First-principles data

When a ScAl3N4(010) slab (space group Cm) (film thickness 6.4 Å) is calculated with optB88-vdW, the valence band maximum below the vacuum level is 5.12 eV. When the (010) surface of Na2CoGaO4 (space group C2/m) (7.3 Å film) is calculated with GGA-PBEsol, the valence band maximum below the vacuum level is 3.35 eV.